Computed values

[r²SCAN+rVV10] Na₂InBi₅ (I4/mmm), (301) surface plane: surface energy σ = 0.4 J/m²
[r2SCAN] langasite-type Ca₃Ga₃TaSi₂O₁₄: mass density = 4.63 g/cc, formation energy with respect to competing phases = 4 meV/atom, cohesive energy (E_coh) = 6.03 eV/atom; vs experiment: density = 4.63 g/cm³ (langasite type, single crystal, 298 K)
[B3LYP, of the electrons alone, at long wavelengths] Ga₃AlN₄ (Cm): Δn = 0.031, refractive index = 2.204
[r2SCAN] A15 Nb₃Ge: ΔEf = -0.3 eV/atom
[r²SCAN+rVV10] BaMg₅As₄ (P3̄m1): ΔEf = -0.9 eV/atom
[r2SCAN] Fe₂MnSi (Fm3̄m): B0 = 223 GPa
[r2SCAN] AlGeO₃ (P3̄1m): mass density = 4.21 g/cc, formation energy with respect to competing phases = 19 meV/atom, cohesive energy (E_coh) = 5.66 eV/atom
[r²SCAN+rVV10] Zr₂ON₂ (C2/m): ΔEf = -2.4 eV/atom